First-principles data

Task: estimate the GGA-PBEsol result for V3Mo2Rh (P4/mmm, no. 123) (fixed Ta3Mo2Rh cell).
Answer: resistivity times mean free path, ρλ (along c) 18.55 10⁻¹⁶ Ω m²

Task: estimate the r²SCAN result for CuRh2Pt (I4/mmm, no. 139).
Answer: resistivity times mean free path, ρλ (along c) 15.80 10⁻¹⁶ Ω m²